Calculations on amorphous Si$_{0.65}$Na$_{0.35}$O$_{1.48}$ with r2SCAN+rVV10 (remark: a learned potential made the glass; this method failed its lab check; its conductivities tend to be low) yield a κ$_{AF}$(300 K) of 0.800 W m⁻¹ K⁻¹ and a thermal diffusivity at 300 K of 0.425 mm²/s. With r2SCAN+rVV10, we obtain for amorphous Ag$_{0.13}$Ge$_{0.16}$Te$_{0.42}$Se$_{0.29}$ (remark: a learned potential made the glass; this method failed its lab check; its conductivities tend to be low) a κ$_{AF}$(300 K) of 0.145 W m⁻¹ K⁻¹ and a thermal diffusivity at 300 K of 0.108 mm²/s. Calculations on amorphous Ge$_{0.08}$Sb$_{0.24}$S$_{0.68}$ with r2SCAN+rVV10 (remark: a learned potential made the glass; this method failed its lab check; its conductivities tend to be low) yield a κ$_{AF}$(300 K) of 0.180 W m⁻¹ K⁻¹ and a thermal diffusivity at 300 K of 0.131 mm²/s. Calculations on amorphous Hf54Si24Sr11Zr11 oxide with r2SCAN+rVV10 (remark: a learned potential made the glass; this method failed its lab check; its conductivities tend to be low) yield a κ$_{AF}$(300 K) of 0.682 W m⁻¹ K⁻¹ and a thermal diffusivity at 300 K of 0.299 mm²/s. With r2SCAN+rVV10, we obtain for amorphous Ge$_{0.12}$Sb$_{0.11}$Te$_{0.72}$Se$_{0.05}$ (remark: a learned potential made the glass; this method failed its lab check; its conductivities tend to be low) a κ$_{AF}$(300 K) of 0.139 W m⁻¹ K⁻¹ and a thermal diffusivity at 300 K of 0.120 mm²/s. With r2SCAN+rVV10, we obtain for amorphous Ti$_{0.73}$Ta$_{0.14}$Zn$_{0.13}$O$_{1.94}$ (remark: a learned potential made the glass; this method failed its lab check; its conductivities tend to be low) a κ$_{AF}$(300 K) of 1.04 W m⁻¹ K⁻¹ and a thermal diffusivity at 300 K of 0.396 mm²/s. Calculations on amorphous aluminum magnesium yttrium oxynitride (Mg/(Al+Mg+Y) = 0.29, Y/(Al+Mg+Y) = 0.2, N/(N+O) = 0.11) with r2SCAN+rVV10 (remark: a learned potential made the glass; this method failed its lab check; its conductivities tend to be low) yield a κ$_{AF}$(300 K) of 1.16 W m⁻¹ K⁻¹ and a thermal diffusivity at 300 K of 0.482 mm²/s. With r2SCAN+rVV10, we obtain for amorphous Ta38Nb30Zr22Y10 oxide (remark: a learned potential made the glass; this method failed its lab check; its conductivities tend to be low) a κ$_{AF}$(300 K) of 0.754 W m⁻¹ K⁻¹ and a thermal diffusivity at 300 K of 0.336 mm²/s. With r2SCAN+rVV10, we obtain for amorphous Si$_{0.67}$P$_{0.23}$Al$_{0.1}$O$_{2.06}$ (remark: a learned potential made the glass; the cells have voids; this method failed its lab check; its conductivities tend to be low) a κ$_{AF}$(300 K) of 0.862 W m⁻¹ K⁻¹ and a thermal diffusivity at 300 K of 0.506 mm²/s. With r2SCAN+rVV10, we obtain for amorphous Si$_{0.23}$As$_{0.18}$Te$_{0.18}$Se$_{0.41}$ (remark: a learned potential made the glass; this method failed its lab check; its conductivities tend to be low) a κ$_{AF}$(300 K) of 0.130 W m⁻¹ K⁻¹ and a thermal diffusivity at 300 K of 0.109 mm²/s. With r2SCAN+rVV10, we obtain for amorphous In$_{0.35}$Mg$_{0.29}$Sn$_{0.23}$Hf$_{0.13}$O$_{1.54}$ (remark: a learned potential made the glass; this method failed its lab check; its conductivities tend to be low) a κ$_{AF}$(300 K) of 0.829 W m⁻¹ K⁻¹ and a thermal diffusivity at 300 K of 0.325 mm²/s. Calculations on amorphous Hf53Y47 oxynitride with 10% N with r2SCAN+rVV10 (remark: a learned potential made the glass; this method failed its lab check; its conductivities tend to be low) yield a κ$_{AF}$(300 K) of 0.827 W m⁻¹ K⁻¹ and a thermal diffusivity at 300 K of 0.344 mm²/s. Calculations on amorphous Si$_{0.87}$P$_{0.13}$O$_{2.06}$ with r2SCAN+rVV10 (remark: a learned potential made the glass; the cells have voids; this method failed its lab check; its conductivities tend to be low) yield a κ$_{AF}$(300 K) of 0.858 W m⁻¹ K⁻¹ and a thermal diffusivity at 300 K of 0.528 mm²/s. With r2SCAN+rVV10, we obtain for amorphous In$_{0.05}$Ge$_{0.23}$Te$_{0.72}$ (remark: a learned potential made the glass; this method failed its lab check; its conductivities tend to be low) a κ$_{AF}$(300 K) of 0.127 W m⁻¹ K⁻¹ and a thermal diffusivity at 300 K of 0.110 mm²/s. Calculations on amorphous Ge$_{0.32}$Sb$_{0.16}$Te$_{0.21}$Se$_{0.31}$ with r2SCAN+rVV10 (remark: a learned potential made the glass; this method failed its lab check; its conductivities tend to be low) yield a κ$_{AF}$(300 K) of 0.170 W m⁻¹ K⁻¹ and a thermal diffusivity at 300 K of 0.127 mm²/s. Calculations on amorphous 76.2SiO2-18CaO-5.8Y2O3 (mol%) with r2SCAN+rVV10 (remark: a learned potential made the glass; this method failed its lab check; its conductivities tend to be low) yield a κ$_{AF}$(300 K) of 0.783 W m⁻¹ K⁻¹ and a thermal diffusivity at 300 K of 0.418 mm²/s.